Computed values

Task: estimate the RPBE//r²SCAN+rVV10 result for the reaction GaCH3(g) + H* → GaH(CH3)* (insertion in a surface bond) at a surface Si atom on H-covered Si(110) (1.25 nm² cell) (remark: not checked against measurements).
Answer: activation barrier (from the adsorbed state) 0.75 eV, transition-state energy (relative to the separated reactants) 0.89 eV, reverse barrier 1.45 eV and overall barrier (largest rise from any state to a later one) 0.89 eV

Task: estimate the ωB97M-V//r²SCAN+rVV10 result for the reaction FC6H4NH2 → C6H5FN* + H* (by N-H scission, opening one of the surface's Si-O bonds) on methylated amorphous SiO2 (a model of SiOCH), with 2.8 Si-CH3 and 1.4 OH per nm² (1.45 nm² cell) (remark: r2SCAN+rVV10 missed its lab check on barriers; one patch of a glass that a learned potential made; the slab may have a lower form).
Answer: activation barrier (from the adsorbed state) 1.50 eV and transition-state energy (relative to the separated reactants) 0.50 eV

Task: estimate the ωB97M-V//r²SCAN+rVV10 result for the reaction N2H4(g) + H* → N2H3* + H2(g) (exchange with a surface group; the molecule's H atom bonds to the surface group's H atom, and the rest of the molecule stays on the surface) at a surface Ga atom on otherwise clean GaN(10-10) (1.32 nm² cell) (remark: not checked against measurements; the barrier may be largely the molecule's release from another site).
Answer: activation barrier (from the adsorbed state) 2.33 eV, transition-state energy (relative to the separated reactants) 0.19 eV and reverse barrier (from the adsorbed products) 1.52 eV

Task: estimate the HSE06-D3(BJ)//r²SCAN+rVV10 with a CCSD(T) cluster correction result for the reaction SiH3CH3(g) → SiH2CH3* + H* (dissociative adsorption) at two bonded surface atoms (bare Ge and bare Ge) on Ge(110) surface with its remaining dangling bonds terminated by H (1.36 nm² supercell) (remark: r2SCAN+rVV10 missed its lab check on barriers).
Answer: activation barrier (from the adsorbed state) 0.87 eV, transition-state energy (relative to the separated reactants) 0.43 eV, reverse barrier 2.21 eV and overall barrier (largest rise from any state to a later one) 0.87 eV

Task: estimate the r²SCAN+rVV10 result for the reaction Si-H* + GaMe3 → Si-GaMe2* + CH4 (ligand exchange on a hydrogen-ended surface) on Si0.5Ge0.5 (100) (2x1, H termination, 1 H/dimer atom) (1.22 nm² supercell) (remark: not checked against measurements; one random arrangement of the alloy).
Answer: activation barrier (from the adsorbed state) 1.05 eV, transition-state energy (relative to the separated reactants) 0.57 eV, reverse barrier (from the adsorbed products) 1.70 eV and overall barrier (largest rise from any state to a later one, desorption included) 1.05 eV

Task: estimate the r²SCAN+rVV10 result for the reaction O-H* + InCp → O-In* + CpH (InCp = (cyclopentadienyl)indium) on amorphous Al2O3 surface with an OH density of 7.2 nm⁻² (surface cell area 1.11 nm²) (remark: this method missed its lab check on barriers; one patch of a glass that a learned potential made; the adsorbed molecule has a nearly broken bond; the slab has a lower form).
Answer: activation barrier (from the adsorbed state) 0.83 eV

Q: What does r²SCAN+rVV10 give for the reaction N-[C4H8O]* + Hf(OtBu)4 → N-Hf(OtBu)3* + [C4H8O]OtBu* (Hf(OtBu)4 = tetrakis(tert-butoxo)hafnium) at a full inhibitor layer of butanal (bound by butanal → C4H8O*; 0.9 per nm²) on NH2/NH-terminated amorphous Si3N4 (4.3 NH2/nm², 4.3 NH/nm²) (surface cell area 1.16 nm²) (remark: not checked against measurements; a higher saddle may lie on the way; an unconfirmed saddle; crowded by its periodic images; its edge-sharing tetrahedra may be unusually reactive; one patch of a glass that a learned potential made; the slab has a lower form)?
A: The activation barrier (from the adsorbed state) is 2.66 eV.

Task: estimate the optB88-vdW//r²SCAN+rVV10 result for the reaction N-H* + RuCpEt(CO)2 → N-Ru(C5H5)(CO)2* + C2H6 (RuCpEt(CO)2 = dicarbonyl(cyclopentadienyl)(ethyl)ruthenium) on AlN(0001), with NH2 on three in four of the top Al atoms and NH3 on the rest (1.00 nm² cell) (remark: r2SCAN+rVV10 missed its lab check on barriers; a lower path may exist; the polar slab has an unscreened field).
Answer: activation barrier (from the adsorbed state) 2.82 eV and transition-state energy (relative to the separated reactants) 2.08 eV